DFT results

| Crystal | Symmetry | Case | Functional | Remark | Result |
|---|---|---|---|---|---|
| corundum (Al$_2$O$_3$) | - | nearest-neighbor C$_{Al}$–C$_{O}$ pair, charge +3, C1 symmetry, local vibrational mode: the 4th highest of 4 | r²SCAN | its lab check passed, but had no case like this; the structure may be metastable in r2SCAN; may lie within the host's longitudinal optical band | harm. freq. 927 1/cm; wavenumber ν̃ in the harmonic approximation with both defect C atoms labelled with C-13 instead of C-12 904 1/cm; harmonic vibrational frequency with ¹⁸O substituted for ¹⁶O at an O site 1.48 Å from the defect C atom 919 1/cm |
| Si(100)-(2×1), with one NH2 and one H on each dimer, and every NH2 on the same side of the row | - | band of the Si-H stretch of SiH bonded to three Si (3 modes per cell) at the reacting site after the step N-H* + HfCl4 → N-HfCl3* + HCl, 1.2 nm² cell | PBEsol | the product may have lower forms | ω$_{harm}$ (intensity-weighted mean) 2105 1/cm |
| C | Fd-3m | Al on C's site next to B on C's site, charge 0, C3v symmetry, local vibrational mode: the only one, 2-fold degenerate | RPBE at r2SCAN's lattice | - | harm. freq. 1369 1/cm |
| Ge(100)-(2×1), with one OH and one H on each dimer, and every OH on the same side of the row | - | band of the torsion of CH3 bonded to C (mixed with the skeletal bend at N bonded to two C and Hf; 2 modes per cell) at the reacting site after the step O-H* + Hf(NEtMe)4 → O-Hf(NEtMe)3* + HNEtMe, 1.3 nm² cell | r2SCAN+rVV10 | the product may have lower forms | ω$_{harm}$ (intensity-weighted mean) 333 1/cm; harmonic frequency with H replaced by D 277 1/cm |
| amorphous SiO$_2$ surface model (OH coverage = 4.1 nm⁻²) | - | band of the O-H stretch of hydrogen-bonded OH bonded to Si (the highest in wavenumber of 3 such; one mode per cell) at the reacting site after the step O-H* + Hf(NEtMe)4 → O-Hf(NEtMe)3* + HNEtMe, 1.5 nm² per periodic cell | rev-vdW-DF2 | such values missed their lab check in r2SCAN+rVV10; one small patch, and a learned potential made the glass; the product may have lower forms | harm. freq. 3273 1/cm |
| (10-10) surface of AlN with one NH$_2$ group bonded to each outermost aluminum and one hydrogen atom to each outermost nitrogen | - | band of the Al-N stretch of NH2 bonded to Al (mixed with the rock of NH2 bonded to Al; motion of the slab's own bonds; the higher in wavenumber of 2 such; one mode per cell) at the reacting site before the step N-H* + Hf(NMe2)4 → N-Hf(NMe2)3* + HNMe2, 0.9 nm² per periodic cell | PBEsol | - | harm. freq. 750 1/cm |
| α-GaN | - | nearest-neighbor Al$_{Ga}$–N$_{i}$ pair, charge -1, C1 symmetry, local vibrational mode: the 3rd highest of 8, mostly of atoms other than the defect's N and Al | r²SCAN | may lie within the host's longitudinal optical band | harm. freq. 762 1/cm |
| zinc-blende InP | F-43m | P on In's site, charge +2, Td symmetry, local vibrational mode: the 2nd highest of 2 found about its light atoms, mostly of atoms other than the defect's P, 3-fold degenerate, in a phonon gap | HSE06 at r2SCAN's lattice | its lab check passed, but had no case like this; further local modes may be missing | ω$_{harm}$ (64-site cell, 1 k-point) 261 1/cm |
| β-Si$_3$N$_4$(0001) surface terminated with 6.0 NH$_2$ and 6.0 NH per nm² | - | band of the scissor of NH2 bonded to two Si (one mode per cell) at the reacting site after the step N-MoCl4* + NH3 → N-MoCl3(NH2)* + HCl (earlier: MoCl5 binds at N-H and loses Cl as HCl; one surface proton had also moved), 1.5 nm² per periodic cell | r2SCAN+rVV10 | such values missed their lab check in r2SCAN+rVV10; the product may have lower forms | harm. freq. 1591 1/cm; harmonic frequency with H replaced by D 1159 1/cm |
| gaseous HfHCl⁻ | - | doublet, anion of: chlorohydridohafnium | ωB97X-D3(BJ) | - | ω_1 (harmonic, 3 modes in ascending order) 40 1/cm; ω_2 (harmonic, 3 modes in ascending order) 300 1/cm; ω_3 (harmonic, 3 modes in ascending order) 1410 1/cm |
| bixbyite Y$_2$O$_3$ | - | Si$_{Y}$ defect, charge -1, C1 symmetry, local vibrational mode: the 3rd highest of 3 | r²SCAN | its lab check passed, but had no case like this | harm. freq. 706 1/cm; harmonic wavenumber for ²⁸Si → ³⁰Si isotopic substitution at the Si atom of the defect 701 1/cm |
| gaseous SeO2Br | - | name: bromodioxoselenium | ωB97X-D3(BJ) | - | ω_1 (harmonic, 6 modes in ascending order) 184 1/cm; ω_2 (harmonic, 6 modes in ascending order) 204 1/cm; ω_3 (harmonic, 6 modes in ascending order) 291 1/cm; ω_4 (harmonic, 6 modes in ascending order) 352 1/cm; ω_5 (harmonic, 6 modes in ascending order) 951 1/cm; ω_6 (harmonic, 6 modes in ascending order) 956 1/cm |
| MgO | Fm-3m | nearest-neighbor B$_{Mg}$–B$_{Mg}$ pair, charge 0, C2 symmetry, local vibrational mode: the 2nd highest of 6, shared by the defect's B and B | PBEsol at r2SCAN's lattice | its lab check passed, but had no case like this; the structure may be metastable in r2SCAN | harm. freq. 881 1/cm |
| CuAu-type GaInAs$_2$ | - | C$_{As}$ defect, In and Ga in alternate (001) planes (the real alloy is mostly random), charge -1, C2v symmetry, local vibrational mode: the highest of 3 | r²SCAN | - | harm. freq. 553 1/cm; ω$_{harm}$ (64-site cell, 1 k-point) 563 1/cm; ω$_{harm}$ (¹²C → ¹³C at the defect's C) 533 1/cm |
| hydroxylated monoclinic HfO2(001), with 7.6 bridging OH per nm² | - | band of the Hf-Cl stretch of Cl bonded to two Hf (mixed with the skeletal bend at Hf bonded to Cl and six O; one mode per cell) at the reacting site after the step O-H* + HfCl4 → O-HfCl3* + HCl, 1.1 nm² cell | PBEsol | such values missed their lab check in r2SCAN+rVV10; the product may have lower forms; less sure, as it couples to atoms that were held | harm. freq. 311 1/cm |
| 4H-SiC | P6$_3$mc | nearest-neighbor Be$_{Si}$–H$_{i}$ pair, 4H polytype, charge -1, nearly C3v symmetry, local vibrational mode: the 2nd highest of 4, mostly of atoms other than the defect's H and Be, in a phonon gap | RPBE at r2SCAN's lattice | its lab check passed, but had no case like this | harm. freq. 710 1/cm |
| otherwise H-terminated Si$_{0.25}$Ge$_{0.75}$(001)-(2×1) | - | band of the umbrella of SiH3 bonded to Si (2 modes per cell) at the reacting site after the step Si2H6(g) → SiH3* + SiH3* (at the two atoms of one dimer (bare Si and bare Si)), 2.5 nm² per periodic cell | r2SCAN+rVV10 | the product may have lower forms | ω$_{harm}$ (intensity-weighted mean) 856 1/cm; harmonic frequency with H replaced by D 638 1/cm |
| gaseous PtI3 | - | name: platinum triiodide | ωB97X-D3(BJ) | - | ω_2 (harmonic, 6 modes in ascending order) 32 1/cm; ω_3 (harmonic, 6 modes in ascending order) 54 1/cm; ω_4 (harmonic, 6 modes in ascending order) 190 1/cm; ω_5 (harmonic, 6 modes in ascending order) 227 1/cm; ω_6 (harmonic, 6 modes in ascending order) 251 1/cm |
| bixbyite In2O3 | Ia-3 | N on O's site next to a vacancy of In, charge +4, C1 symmetry, local vibrational mode: the 3rd highest of 6 found about its light atoms, mainly a stretch of O-N | PBEsol at r2SCAN's lattice | its lab check passed, but had no case like this; further local modes may be missing | harm. freq. 1025 1/cm |
| monoclinic ZrO2 | P21/c | interstitial C, charge +4, C1 symmetry, local vibrational mode: the 4th highest of 4 | r²SCAN | its lab check passed, but had no case like this; the structure may be metastable in r2SCAN; may lie within the host's longitudinal optical band | harm. freq. 847 1/cm; ω$_{harm}$ (¹²C → ¹³C at the defect's C) 825 1/cm |
| gaseous CrF3⁻ | - | quintet, anion of: chromium trifluoride | ωB97X-D3(BJ) | - | ω_1 (harmonic, 6 modes in ascending order) 66 1/cm; ω_2 (harmonic, 6 modes in ascending order) 148 1/cm; ω_3 (harmonic, 6 modes in ascending order) 165 1/cm; ω_4 (harmonic, 6 modes in ascending order) 485 1/cm; ω_5 (harmonic, 6 modes in ascending order) 541 1/cm; ω_6 (harmonic, 6 modes in ascending order) 556 1/cm |
| gaseous BeF2⁻ | - | doublet, anion of: beryllium difluoride | ωB97X-D3(BJ) | the ion is at best metastable | ω_1 (harmonic, 3 modes in ascending order) 286 1/cm; ω_2 (harmonic, 3 modes in ascending order) 700 1/cm; ω_3 (harmonic, 3 modes in ascending order) 1201 1/cm |
| anatase TiO$_2$ | I4$_1$/amd | nearest-neighbor Al$_{Ti}$–H$_{i}$ pair, charge 0, C1 symmetry, local vibrational mode: the highest of 2, mainly a stretch of O-H | PBEsol at r2SCAN's lattice | - | harm. freq. 3416 1/cm |
| hydroxylated tetragonal SrTiO3(001), SrO-ended, with 3.3 OH that bridge two Sr and 3.3 lattice OH per nm² | - | band of the O-H stretch of OH bonded to two Sr (4 modes per cell), 1.2 nm² cell | r2SCAN+rVV10 | such values missed their lab check in r2SCAN+rVV10; the real surface's full reconstruction is left out | ω$_{harm}$ (intensity-weighted mean) 3842 1/cm; anharmonic wavenumber estimated from a Morse potential 3654 1/cm; harmonic frequency with H replaced by D 2797 1/cm |
| clean Ru(0001) | - | band of the skeletal bend at N bonded to two C and two Ru (mixed with the skeletal bend at Ru bonded to N and 9 Ru; the 3rd highest in wavenumber of 3 such; one mode per cell) at the reacting site before the step NMe2* + H* → HNMe2 (earlier: HNMe2 dissociates at a bond to H), 1.0 nm² per periodic cell | PBEsol | such values missed their lab check in r2SCAN+rVV10 | harm. freq. 305 1/cm |
| 2H-MoS2 | P63/mmc | N on S's site next to interstitial H, 2H polytype, at the measured lattice, charge 0, C3v symmetry, local vibrational mode: the highest of 5, mainly a stretch of N-H | r²SCAN | - | harm. freq. 3451 1/cm; harmonic vibrational frequency of the deuterated defect (H → D) 2526 1/cm; localised-mode wavenumber in the harmonic approximation for ¹⁵N rather than ¹⁴N on the defect's N site 3443 1/cm |
| zircon-type HfSiO$_4$ | - | nearest-neighbor P$_{Si}$–Va$_{Hf}$ pair, charge -1, C1 symmetry, local vibrational mode: the highest of 2 found about its light atoms, mainly a stretch of O-P | PBEsol at r2SCAN's lattice | its lab check passed, but had no case like this; further local modes may be missing; may lie within the host's longitudinal optical band | harm. freq. 1155 1/cm |
| bare Mo(110) | - | gain peak (mostly the scissor of NH2 bonded to two Mo) in the infrared difference spectrum (after less before, reacting groups only, field normal to the surface, 20 cm-1 line width) of the step NH3 → NH2* + H* (NH3 dissociates at a bond to H), 1.1 nm² cell | r2SCAN+rVV10 | such values missed their lab check in r2SCAN+rVV10; the product may have lower forms | harm. freq. 1544 1/cm |
| clean Si0.5Ge0.5(001)-2×1 | - | band of the symmetric As-H stretch of AsH2 bonded to Si (one mode per cell) at the reacting site after the step AsH3(g) → AsH2* + H* (at the two atoms of one dimer (bare Si and bare Si)), 2.5 nm² per periodic cell | rev-vdW-DF2 | the product may have lower forms | harm. freq. 2029 1/cm |
| zinc-blende GaAs | F-43m | H$_{i}$ defect, charge -1, C3v symmetry, local vibrational mode: the highest of 2, mainly a stretch of Ga-H | r²SCAN | - | harm. freq. 1512 1/cm; ω$_{harm}$ (64-site cell, 1 k-point) 1493 1/cm; harmonic vibrational frequency of the deuterated defect (H → D) 1075 1/cm |
| sinoite (Si$_2$N$_2$O) | - | nearest-neighbor O$_{N}$–H$_{i}$ pair, charge 0, C1 symmetry, local vibrational mode: the highest of 2, mainly a stretch of Si-H | PBEsol at r2SCAN's lattice | - | harm. freq. 2274 1/cm |
| gaseous HCN | - | name: hydrogen cyanide | ωB97X-D3(BJ) | - | ω_1 (harmonic, 4 modes in ascending order) 786 1/cm; ω_2 (harmonic, 4 modes in ascending order) 788 1/cm; ω_3 (harmonic, 4 modes in ascending order) 2240 1/cm; ω_4 (harmonic, 4 modes in ascending order) 3462 1/cm |